LDA (VWN) gives the (001) surface of rock-salt InN [Fm-3m] (9.4 Å film) (remark: doubtful) a density of states within about 0.2 eV of the Fermi level of 0.120 states/eV per atom.
AM05 predicts that L1₁-ordered PtCu(11$\bar{2}$0) surface (film thickness 9.6 Å) has a density of states within about 0.2 eV of the Fermi level of 0.603 states/eV per atom.
WC gives hexagonal close-packed yttrium(10$\bar{1}$1) surface (film thickness 5.4 Å) a density of states within about 0.2 eV of the Fermi level of 2.322 states/eV per atom.
revPBE predicts that a film with its surfaces parallel to the (110) planes of Mo (molybdenum) (thickness: approx. 9 Å) has a density of states within about 0.2 eV of the Fermi level of 0.969 states/eV per atom.
GGA-PBEsol gives β-lithium aluminide(110) surface (film thickness 6.7 Å) a density of states within about 0.2 eV of the Fermi level of 0.261 states/eV per atom.
GGA-PBEsol gives the (0001) surface of InC [P63/mmc] (7.5 Å film) (remark: doubtful) a density of states within about 0.2 eV of the Fermi level of 0.780 states/eV per atom.
GGA-PBEsol gives Li$_{2}$AgIn(110) surface [F$\bar{4}$3m, #216] (film thickness 9.2 Å) a density of states within about 0.2 eV of the Fermi level of 0.299 states/eV per atom.
LDA predicts that the (100) surface of WMoN2 [Imm2] (7.2 Å film) has a density of states within about 0.2 eV of the Fermi level of 0.649 states/eV per atom.
GGA-PBEsol predicts that the (001) facet of lautite (CuAsS) (film thickness 8.1 Å) has a density of states within about 0.2 eV of the Fermi level of 0.528 states/eV per atom.
PBEsol+D3 gives LiB$_{2}$C$_{4}$ [Amm2, #38] a density of states within about 0.2 eV of the Fermi level of 0.218 states/eV per atom.
GGA-PBE gives the (0001) surface of corundum V2O3 [R-3c] (4.7 Å film) a density of states within about 0.2 eV of the Fermi level of 0.621 states/eV per atom, a spin polarisation near the Fermi level of 96.72 % and a largest spin moment on one atom of 2.164 μB.
GGA-PBEsol gives Nb$_{2}$Mn(0001) surface [P$\bar{3}$m1, #164] (film thickness 8.5 Å) (remark: doubtful) a density of states within about 0.2 eV of the Fermi level of 0.878 states/eV per atom.